| Formula | Symmetry | Case | Theory | Remark | Result |
|---|---|---|---|---|---|
| Hf2O8TiV | C222 | (100) in-plane biaxial strain of -2% | CHGNet 0.3.0 (machine-learned potential) | - | elastic strain energy 4.736 meV/atom; average in-plane normal stress (+ tensile, − compressive) -2.935 GPa |
| Hf3Si4Ta3 | Amm2 | uniaxially strained by +2% along [100], zero transverse strain | PET-OMAD-S (machine-learned potential) | - | elastic strain energy 4.440 meV/atom; uniaxial tensile stress (negative in compression) 4.086 GPa |
| CCr4Cu2N | Pmm2 | uniaxially strained by +1.5% along [001], zero transverse strain | PET-OMat-S (machine-learned potential) | - | elastic strain energy 1.432 meV/atom; uniaxial tensile stress (negative in compression) 2.820 GPa |
| stannite Cu2HgS4Sn | - | (001) in-plane biaxial strain of -3% | r2SCAN-L | - | elastic strain energy 7.991 meV/atom; average in-plane normal stress (+ tensile, − compressive) -2.101 GPa |
| Pt4NiCu3 | P4/mmm | +1.5% uniaxial strain along [100] | EAM (force field) | - | elastic strain energy 0.875 meV/atom; uniaxial tensile stress (negative in compression) 1.518 GPa |
| roquesite (CuInS2) | - | uniaxially strained by +3% along [100], zero transverse strain | PBEsol | - | elastic strain energy 5.078 meV/atom; uniaxial tensile stress (negative in compression) 2.757 GPa |
| HLi2PS4 | P1 | under uniaxial strain of -3% in the [100] direction | PBEsol | - | elastic strain energy 0.528 meV/atom; uniaxial tensile stress (negative in compression) -0.394 GPa |
| TaW5Mo | Fmm2 | -1.5% biaxial strain in the (001) plane | MACE-MPA-0 (machine-learned potential) | - | elastic strain energy 12.70 meV/atom; average in-plane normal stress (+ tensile, − compressive) -8.540 GPa |
| Co7Ni5 | Pmm2 | under uniaxial strain of +3% in the [001] direction | EAM (force field) | - | elastic strain energy 3.405 meV/atom; uniaxial tensile stress (negative in compression) 3.419 GPa |
| Co4Ni | Immm | +2% biaxial strain in the (100) plane, other dimensions held | PET-OMat-S (machine-learned potential) | - | elastic strain energy 11.67 meV/atom; average in-plane normal stress (+ tensile, − compressive) 8.362 GPa |
| CoFePt5 | R3m | uniaxially strained by +1.5% along [0001], zero transverse strain | SevenNet-l3i5 (machine-learned potential) | - | elastic strain energy 2.263 meV/atom; uniaxial tensile stress (negative in compression) 3.201 GPa |
| ordered K0.5Na0.5TaO3 | Amm2 | (001) in-plane biaxial strain of +4.5% | MACE-MPA-0 (machine-learned potential) | - | elastic strain energy 51.56 meV/atom; average in-plane normal stress (+ tensile, − compressive) 13.28 GPa |
| Al3In4Sb7 | R3m | (0001) in-plane biaxial strain of +1.5% | PBEsol | - | elastic strain energy 4.308 meV/atom; average in-plane normal stress (+ tensile, − compressive) 1.397 GPa |
| LaMnNSi | P4/nmm | under uniaxial strain of -1.2% in the [001] direction | PET-OMat-S (machine-learned potential) | - | elastic strain energy 1.358 meV/atom; uniaxial tensile stress (negative in compression) -2.349 GPa |
| Al2FeRh3 | P4/mmm | (001) in-plane biaxial strain of -0.8% | PBEsol | - | elastic strain energy 1.538 meV/atom; average in-plane normal stress (+ tensile, − compressive) -2.321 GPa |
| TiSi4C5 | R3m | +2% uniaxial strain along [1-100] | PET-OMat-S (machine-learned potential) | - | elastic strain energy 4.942 meV/atom; uniaxial tensile stress (negative in compression) 7.186 GPa |
| PtIn2GeO6 | R3 | +1.2% uniaxial strain along [0001] | LDA | - | elastic strain energy 0.557 meV/atom; uniaxial tensile stress (negative in compression) 1.275 GPa |
| Pt2CoPdNi4Si4 | Amm2 | -1% biaxial strain in the (001) plane | PET-OMat-S (machine-learned potential) | - | elastic strain energy 2.298 meV/atom; average in-plane normal stress (+ tensile, − compressive) -2.980 GPa |
| ordered Sc2Te0.75Se2.25 | C2 | (010) in-plane biaxial strain of +3% | PBEsol | - | elastic strain energy 12.34 meV/atom; average in-plane normal stress (+ tensile, − compressive) 2.730 GPa |
| Ba3Mn2FeO9 | P3m1 | +1.5% biaxial strain in the (0001) plane | r2SCAN | doubtful | elastic strain energy 4.848 meV/atom |
| AsC2Mn4Ni | P-6m2 | (11-20) in-plane biaxial strain of +1.6% | r2SCAN | doubtful | elastic strain energy 2.616 meV/atom; average in-plane normal stress (+ tensile, − compressive) 2.302 GPa |
| ordered Hg0.2Zn0.8S0.4Te0.6 | R3m | (0001) in-plane biaxial strain of -1% | Stillinger-Weber (force field) | - | elastic strain energy 2.566 meV/atom; average in-plane normal stress (+ tensile, − compressive) -1.647 GPa |
| C4Cr3Nb | Pm-3m | (001) in-plane biaxial strain of -2% | PBEsol | - | elastic strain energy 13.73 meV/atom; average in-plane normal stress (+ tensile, − compressive) -13.35 GPa |
| AlCaInSe4 | I-4 | (100) in-plane biaxial strain of +2% | SevenNet-l3i5+D3(BJ) (machine-learned potential) | - | elastic strain energy 2.847 meV/atom; average in-plane normal stress (+ tensile, − compressive) 0.778 GPa |
| Cs2LiYI6 | Fm-3m | +2% uniaxial strain along [110], other dimensions held | MACE-MPA-0 (machine-learned potential) | - | elastic strain energy 1.060 meV/atom; uniaxial tensile stress (negative in compression) 0.364 GPa |
| LiBGeO4 | I-4 | +1% biaxial strain in the (110) plane | PBEsol | - | elastic strain energy 0.904 meV/atom; average in-plane normal stress (+ tensile, − compressive) 1.835 GPa |
| S2Sn | R-3m | under uniaxial strain of +2.4% in the [1-100] direction | LDA | - | elastic strain energy 4.471 meV/atom; uniaxial tensile stress (negative in compression) 2.647 GPa |
| NbP2 | C2/m | (001) in-plane biaxial strain of +1% | WC | - | elastic strain energy 3.133 meV/atom; average in-plane normal stress (+ tensile, − compressive) 3.090 GPa |
| O4SiZn2-II | - | under uniaxial strain of -2% in the [001] direction | PET-MAD-S 1.6 (machine-learned potential) | - | elastic strain energy 1.193 meV/atom; uniaxial tensile stress (negative in compression) -1.658 GPa |
| In7Te10 | R32 | (0001) in-plane biaxial strain of -0.75% | PBEsol | - | elastic strain energy 0.426 meV/atom; average in-plane normal stress (+ tensile, − compressive) -0.245 GPa |
| B19 IrW | - | under uniaxial strain of -1.2% in the [001] direction | PET-OMAD-S (machine-learned potential) | - | elastic strain energy 3.292 meV/atom; uniaxial tensile stress (negative in compression) -6.088 GPa |
| Ge5Nb2SiTa | C2 | (001) in-plane biaxial strain of -1.2% | HSE06 | - | elastic strain energy 5.538 meV/atom; average in-plane normal stress (+ tensile, − compressive) -4.854 GPa |